Simulation summary

r2SCAN gives Sc3MnB7 (Cmcm) a heat of formation of -0.82 eV per atom. r2SCAN gives RbH2PO4 (I-42d) a heat of formation of -1.95 eV per atom. Experiment gives RbH2PO4 (I-42d) a formation enthalpy of -1562.9 kJ/mol (298 K). r2SCAN gives Sr2FeScAsO3 (P4/nmm) a density-of-states mass of conduction electrons of 2.1 mₑ, a NC (300 K) of 7.4e+19 per cm³, a gap to the next-higher conduction band in the same spin channel of 0.08 eV, a hole effective mass mp* of 1.0 mₑ, a hole density-of-states effective mass of 1.4 mₑ and a valence-band effective DOS at 300 K of 4.4e+19 per cm³. r2SCAN predicts that La11Au4Al9 (Cmmm) has an aluminum 3p occupation number per atom of 2.0 and a mean energy of the filled aluminum 3p states measured from the Fermi level of -1.68 eV. r2SCAN gives AgVO3 (P21/m) an elastic shear modulus of 14.6 GPa, a Young's modulus (Y) of 40.6 GPa, a Poisson coefficient of 0.39, a mass per unit volume of 4.63 g/cm^3, a bulk modulus (K) of 51.9 GPa and a Ranganathan–Ostoja-Starzewski anisotropy index of 6.9. Experimentally, AgVO3 (orthorhombic) has a density of 5200 kg/m³. r2SCAN predicts that HoGa (Cmcm) (remark: metallic, and in good metals electrons carry most of the heat) has a B/G ratio of 1.52, a vl of 4.11 km/s, a S-wave velocity VS of 2.43 km/s, a vm of 2.69 km/s, a Debye temperature TD of 281 K and a minimum lattice thermal conductivity of 0.61 W/m·K. r²SCAN+U predicts that Ba3CoO4 (C2/c) has a conduction-band effective mass of 5.90 mₑ. r2SCAN gives Li5CuTe3 (C2/c) a copper 3d occupation number per atom of 9.9, a barycentre of the filled part of the Cu 3d band referenced to the valence band edge Ev of -1.41 eV, a tellurium 5s occupation number per atom of 1.7, a barycentre of the filled part of the Te 5s band referenced to the valence band edge Ev of -10.77 eV, a tellurium 5p occupation number per atom of 5.3 and a barycentre of the filled part of the Te 5p band referenced to the valence band edge Ev of -2.35 eV.